Computed values

r²SCAN run on barium copper arsenide BaCu4As2 [R-3m, No. 166] finished: formation energy per atom = -0.40 eV atom⁻¹
r²SCAN run on CoPd2Pt2 [I4/mmm] finished: maximum magnetic moment on an individual atom = 2.29 μB, saturation magnetic polarisation J_s = 0.54 T, magnitude of the spin polarization at the Fermi level = 49 %, ferromagnetic stabilization energy relative to the lowest competing magnetic order = 8 meV per magnetic atom